Simulation summary

crystal  case  method  remark  result
adsorbed layer of 1,3-C6H8 on Rh(100)  1.82 nm² cell, chd: 1,3-cyclohexadiene  rev-vdW-DF2  not checked against measurements; at best metastable in rev-vdW-DF2  mean adsorption energy per adsorbate (negative if bound) (1.1 per nm²) -2.67 eV
Al-terminated NiAl(100) with an adlayer of AlCl  in-plane cell area 1.0 nm²  r²SCAN+rVV10//rev-vdW-DF2  not checked against measurements  mean adsorption energy per adsorbate (negative if bound) (1.0 per nm²) -3.07 eV; mean adsorption energy per adsorbate (negative if bound) (3.0 per nm²) -2.97 eV; mean adsorption energy per adsorbate (negative if bound) (4.0 per nm²) -2.94 eV; mean adsorption energy per adsorbate (negative if bound) (5.0 per nm²) -2.85 eV; mean adsorption energy per adsorbate (negative if bound) (6.0 per nm²) -2.82 eV; mean adsorption energy per adsorbate (negative if bound) (7.0 per nm²) -2.76 eV
CO/Ir(100)  in-plane cell area 1.19 nm²  rev-vdW-DF2  -  mean adsorption energy per adsorbate (negative if bound) (0.8 per nm²) -2.24 eV; mean adsorption energy per adsorbate (negative if bound) (3.4 per nm²) -2.29 eV; mean adsorption energy per adsorbate (negative if bound) (6.7 per nm²) -2.32 eV; mean adsorption energy per adsorbate (negative if bound) (8.4 per nm²) -2.22 eV; mean adsorption energy per adsorbate (negative if bound) (10.1 per nm²) -2.16 eV; mean adsorption energy per adsorbate (negative if bound) (11.8 per nm²) -2.03 eV